Computed values

| compound | symmetry | system | method | remark | result |
|---|---|---|---|---|---|
| reaction Ir(Cp)* + H* → Ir* + CpH* on Si-terminated IrSi(011) (axes b < a < c) | - | - | rev-vdW-DF2 | this method missed its lab check; only an estimate, as no saddle converged | activation energy relative to the separately adsorbed reactants 2.31 eV |
| bare Al(111) surface | - | surface Al atom (bonded to 6 Al, and to Cl and Ti of the adsorbate; 0.3 Å above the adsorbate-free surface's top heavy atom; one of 2 alike) beside intact adsorbed TiCl4, surface concentration Γ = 0.91 nm⁻² | r2SCAN on r2SCAN+rVV10 geometries | - | ground-state q_Bader(Al) 0.67 e; final-state Bader charge of Al, including the core-hole charge -0.54 e |
| perovskite SrZrO3 | - | (110) film at -2% biaxial strain, space group Pnma, pseudocubic axes a ≤ b | PBEsol on r2SCAN+rVV10 geometries | not checked against measurements | avg. Sr Born effective charge (BEC, aa component) 2.51 e; average Born effective charge of Sr along the b axis 2.51 e; mean Sr Born charge Z* parallel to the c axis 2.43 e; avg. Zr Born effective charge (BEC, aa component) 5.90 e; average Born effective charge of Zr along the b axis 5.90 e; mean Zr Born charge Z* parallel to the c axis 6.02 e |
| Ru(0001), with a quarter layer of O in hcp hollows (2×2) | - | surface Ru atom (bonded to 9 Ru, and to S of the adsorbate; 1.2 Å below the adsorbate-free surface's top heavy atom; one of 2 alike) beside the adsorbed product of the step H2S → SH* + H* (H2S dissociates at a bond to H), coverage 0.99 per nm² | PBEsol ΔSCF on r2SCAN+rVV10 geometries | the product may have lower forms | E_B(Ru 3d5/2) (E_F = 0, calibrated to one experimental line) 279.71 eV; ruthenium 3d5/2 core-electron binding energy shift (ΔCEBE) from the same level in the substrate -0.28 eV |
| beta-Ga2O3 | C2/m, No. 12 | point defect Cl_O, lowest-energy configuration for each charge state | DD-r2SCAN | not checked against measurements | algebraically smallest eigenvalue of P_ij, the elastic dipole tensor, in the +1 charge state with E_F at the valence-band edge (positive if the crystal expands) 9.2 eV; P_2 (principal elastic dipole components ordered P_1 ≤ P_2 ≤ P_3, positive = expansive), q = +1, E_F = E_VBM 11.4 eV; most positive principal value of the elastic dipole tensor for charge state +1, Fermi level pinned at the VBM (positive for an expansive defect) 16.4 eV |
| isolated neutral V–Rb atom pair | - | lowest state found, referenced to the free atoms | scalar-relativistic PBE0 | not checked against measurements | interaction potential at an internuclear distance of 0.6 Å 832.2 eV; interaction potential at an internuclear distance of 0.7 Å 507.3 eV; interaction potential at an internuclear distance of 0.8 Å 314.8 eV; interaction potential at an internuclear distance of 0.9 Å 197.1 eV; interaction potential at an internuclear distance of 1 Å 127.1 eV; interaction potential at an internuclear distance of 1.1 Å 83.39 eV |
| B-doped wurtzite Al0.67Sc0.33N with B on 8.33% of cation sites | - | (0001) epitaxial film, +3% biaxial strain, alloy modeled by one Al28Sc16B4N48 SQS | r2SCAN+rVV10 | - | mean Z* of Al normal to the c axis 2.65 e; mean c-axis Born effective charge of Al 2.87 e; mean Z* of Sc normal to the c axis 3.08 e; mean c-axis Born effective charge of Sc 3.50 e; mean Z* of B normal to the c axis 2.36 e; mean c-axis Born effective charge of B 2.54 e |
| M-phase (P21/c) ZrO2 (-111) film with 5 layers of metal ions and vacuum on both sides | - | substitutional NH on O sites, 2 per side per 44 Å² cell | LDA on r2SCAN+rVV10 geometries | not checked against measurements; sensitive to the arrangement of H | absolute vacuum-level difference between the two surfaces 0.00 eV |
| oxygen vacancy with 2 adjacent Hf replaced by 2 La near the interface between amorphous HfO2 and amorphous In2O3 | - | 1.0 angstroms inside the HfO2 (amorphous) from interface 1 | DFT-HSE06 | one site in one model; this method missed its lab check | thermodynamic transition level ε(+2/0) relative to the valence band maximum of amorphous In2O3 1.35 eV |
| the gas-phase ion-pair formation e⁻ + AlH2(OtBu) → AlH2⁻ + OtBu⁺ (rearranged) + e⁻ | - | - | B2GP-PLYP-D3(BJ)//ωB97X-D3(BJ) | not checked against measurements | E_th (thermochemical, 0 K) 9.95 eV |
| Mo(110), with half a layer of O in threefold hollows (2×1) | - | surface Mo atom (bonded to O and 10 Mo, and to N of the adsorbate; 1.1 Å below the adsorbate-free surface's top heavy atom; one of 2 alike) beside reacted HfCp(NMe2)3 (split into C9H17HfN2 (on Mo and O) and C2H6N (on Mo)), coverage 0.89 per nm² | r2SCAN ΔSCF on r2SCAN+rVV10 geometries | its lab check passed, but had no case like this; other products may be lower | E_B(Mo 3d5/2) (E_F = 0, calibrated to one experimental line) 228.19 eV; molybdenum 3d5/2 core-electron binding energy shift (ΔCEBE) from the same level in the substrate 0.30 eV; Mo 3d5/2 initial-state shift vs. the substrate line 0.38 eV; ΔBE_final(Mo 3d5/2) vs. substrate peak -0.08 eV |
| surface reaction CH3CC(ads) → CH2CC(ads) + H(ads) on C49-TiSi2(021) with Si termination (lattice parameters a < c < b) | - | - | RPBE//rev-vdW-DF2 | not checked against measurements | reaction energy at infinite separation of the adsorbed species 0.37 eV |
| Zn substituting for Al at the (101)[010] symmetric tilt grain boundary in θ-CuAl2 | - | 1.08 solute atoms per nm² | DFT-r2SCAN | not checked against measurements; a lower structure of the clean boundary exists | ΔE_seg, most stable site, referenced to the like site in bulk CuAl2 (negative for binding) -0.22 eV |
| diamond-cubic Ge | Fd-3m, No. 227 | point defect Pt_Ge, spin-polarized, total moment 1 μB at charge state +1 and 0 μB at charge state 0 | HISS | the spin is unsure; such values missed their lab check | reorganization energy in charge state +1, from the optimized geometry of charge state 0 0.11 eV; S_HR in charge state +1, from the geometry of charge state 0 9.5; effective mode energy in charge state +1, one-dimensional +1/0 configuration coordinate 12 meV; reorganization energy in charge state 0, from the optimized geometry of charge state +1 0.13 eV; S_HR in charge state 0, from the geometry of charge state +1 10; effective mode energy in charge state 0, one-dimensional +1/0 configuration coordinate 12 meV |
| amorphous Si3N4 surface with 4.3 NH2 nm⁻² and 4.3 NH nm⁻² | - | reaction N-H* + MoO2Cl2 → N-MoO2Cl* + HCl at a full inhibitor layer of CF3C2H4SH (bound by CF3C2H4SH + NH2* → C3H4SF3* + NH3; 3.4 per nm²), less one molecule per cell,, surface cell area 1.16 nm² | r2SCAN+rVV10 | not checked against measurements; a lower path may exist; its edge-sharing tetrahedra may be unusually reactive; one patch of a glass that a learned potential made; the reference layer relaxed to a lower form; the slab has a lower form | transition-state energy relative to the separated reactants 0.20 eV; activation barrier relative to the adsorbed state 1.04 eV |
| am-InGaZnO4 with a surface OH concentration of 6.9 per nm² | - | F atom (bonded to Ga of the surface; accepting an H bond from O) of reacted HF (split into F (on Ga) and H (on O)), surface concentration Γ = 0.86 nm⁻² | PBEsol ΔSCF on r2SCAN+rVV10 geometries | not checked against measurements; one small patch, and a learned potential made the glass; the surface is metastable, as it has a lower form; other products may be lower | F 1s core-level shift with respect to H-bound F in gaseous HF -5.10 eV |
| amorphous SiO2 film surface with an areal OH density of 4.1/nm² | - | reaction AcOH → OAc* + H* (by O-H scission, opening one of the surface's Si-O bonds; AcOH = acetic acid), surface cell area 1.45 nm² | rev-vdW-DF2//r2SCAN+rVV10 | not checked against measurements; one patch of a glass that a learned potential made; the slab has a lower form | E(adsorbed products) − E(separated reactants) -0.66 eV |
| gas-phase dipolar dissociation e⁻ + MoBr(CO)4 → MoBr(CO)3⁻ + CO⁺ + e⁻ | - | - | PBE0-D3(BJ)//ωB97X-D3(BJ) | not checked against measurements | E_th (thermochemical, 0 K) 11.68 eV |
| amorphous Zr2Al2O7 | - | one He atom, at one cell's bottleneck, in a ring of 2 Al, 2 Zr and 4 O atoms, centred 1.34 Å from the nearest atom of the undisturbed glass, closest contact He to Al 1.83 Å | rev-vdW-DF2 on r2SCAN+rVV10 geometries | not checked against measurements; a learned potential made the glass; bonds of the glass change | bottleneck energy of the easiest permeation path through the glass, relative to the permeant in vacuum 1.99 eV; activation energy for diffusion, from the most stable site to the top of the easiest path through the glass 1.74 eV |
| gaseous Ni(NMe2)⁻ | - | triplet, anion of: (dimethylamido)nickel | PBE0-D3(BJ)//ωB97X-D3(BJ) | the singlet is spin-contaminated, so the true gap is probably about twice this; a ground state's spin is unsure | S–T gap E_singlet − E_triplet (without ZPVE) 0.24 eV |
| thermal atomic layer deposition of Rh on Rh(211) using CpRh(CO)2 and N2H4 | - | doses: 10 Pa for 2 s then 100 Pa for 10 s, with 5 s purges | a mean-field microkinetic model on optB88-vdW//rev-vdW-DF2 (worse than guessing on published processes) | this model missed its lab check; every site acts as a step edge in the model; the precursor already loosens a ligand as it lands; the model has no sink for the precursor's carbon, so any that stays limits growth; self-limited growth, with solid C favoured | net number of Rh atoms deposited per unit area per cycle at 300 °C 2.4 atoms/nm² |
| vapor-phase conversion of WCl5 to W((CH3)3CNH)Cl4 by protonolysis with (CH3)3CNH2 (byproduct HCl) | - | - | ωB97X-D3(BJ) | - | newly formed W–N bond distance in product 1 1.88 Å; MBO of the newly formed W–N bond in product 1 1.44; partial atomic charge (Hirshfeld) on W in product 1 0.55 e; length of the newly formed H–Cl bond in the second product 1.28 Å; H–Cl Mayer bond order in the second product (new bond) 0.99 |
| gas-phase MoCl4Br fragmenting into MoCl4 and atomic bromine | - | - | ωB97M-V//ωB97X-D3(BJ) | not checked against measurements | 0 K bond dissociation energy 1.00 eV |
| bare Ag(111) | - | ordered monolayer of the thiol C6H6S (R-SH → RS* + ½ H2, R = phenyl), 4.63 molecules per nm², 2 per cell | BEEF-vdW on rev-vdW-DF2 geometries | not checked against measurements | work function of the bare surface 4.65 eV |
| freestanding (101)-oriented Hf0.5Zr0.5O2 thin film 8 cation layers thick, cut from the ferroelectric orthorhombic Pca2_1 phase | - | polar axis c, Hf and Zr in alternate planes, at -3% biaxial strain, with 1 × (OH⁻ added on the positive face and H⁺ added on the negative face) per 35 Å² cell | HSE06 on r2SCAN+rVV10 geometries | this method missed its lab check; sensitive to the arrangement of H; the k-mesh can miss a band edge | bulk-based ionization potential (IP) of the positive polar face 7.09 eV; E_vac − E_VBM(bulk) at the negative polar surface 7.02 eV |
| hydrogen-terminated 4H-SiC(0001) surface with one H bonded to each topmost Si | - | reaction Si-H* + MoOCl4 → Si-Cl* + MoHOCl3, 0.98 nm² slab cell, gas phase at 10 Pa | transition-state theory on HSE06-D3(BJ)//r2SCAN+rVV10 | r2SCAN+rVV10 missed its lab check on sticking probabilities; an electron probably moves on adsorption; on the hexagonally stacked one of this polytype's two terraces; with estimated vibrations | log10 of the net turnover frequency in s⁻¹ at 150 °C, neglecting competing reactions -14.5; log10 of the net turnover frequency in s⁻¹ at 250 °C, neglecting competing reactions -11.8; log10 of the net turnover frequency in s⁻¹ at 350 °C, neglecting competing reactions -10.0; log10 of the net turnover frequency in s⁻¹ at 450 °C, neglecting competing reactions -8.6 |
| the first transition state in the aqueous cleavage of the B-O bond of B(OH)F-OSi(OH)3 (a cluster model of borosilicate glass) by water | - | 3 further explicit waters, in pure water, associative path; at this point: B-O forms | B3LYP-D4/C-PCM | - | length of the B–O bond to the leaving group 1.378 Å; imaginary frequency (absolute value) 131 cm-1; B···O distance for the bond being formed 2.162 Å; angle θ between the incipient bond and the bond to the leaving group (LG) 99 deg |
| monoclinic HfO2 | P21/c | interstitial N, net spin 0 μB at charge -1 and 1 μB at charge -2 | DFT-r2SCAN | one charge is never the lowest (negative U); the host also self-traps holes; such energies were too low in their lab check | vertical PL energy, valence band hole captured by the defect at q = -2 0.85 eV |
| gaseous CoMe(CO)4 | - | name: tetracarbonyl(methyl)cobalt | ωB97X-D3(BJ) | - | Co partial atomic charge (Hirshfeld) -0.04 e; methyl ligand charge (Hirshfeld) -0.08 e; least positive net Hirshfeld charge on one coordinated CO 0.02 e; highest net charge on an individual carbonyl ligand from Hirshfeld population analysis 0.05 e |
| C vacancy with 3 N in place of 3 Si beside it near the interface of SiO2 on the polar faces of 4H-SiC | - | 3.8 Å deep in 4H-SiC, interface 1, Si-face (0001) 4H-SiC/SiO2 | DFT-HSE06 | one site in one model; this method missed its lab check | isotropic part of the C-13 hyperfine tensor on the atom with the most spin, charge state +4 127.2 MHz |
| Ruddlesden-Popper Sr3Ti2O7 with 2 Sr replaced by La and 2 Ti replaced by Sc per 2 formula units | - | lowest arrangement found, stress-free, space group P-1, the ideal Ruddlesden-Popper cell's axes a ≤ b, single domain at 0 K and fixed strain | DFT-PBEsol | the same calculation in r2SCAN+rVV10 missed its lab check | dielectric constant along a between fields of ±1 MV/cm 40.7; P_a(1 MV/cm) − P_a(0) 3.51 μC cm⁻²; volumetric energy density on charging to 1 MV cm⁻¹ along a 1.75 J/cm³ |
| the aqueous reaction HF + Si(OH)(SiH3)3 → SiF(OH)(SiH3)2 + SiH4 | - | undissociated molecules at 1 mol/L in pure water, no explicit solvent | ωB97M-V/C-PCM//B3LYP-D4 | checked against only a few measurements | Gibbs free energy of reaction at 25 °C -134.7 kJ mol⁻¹ |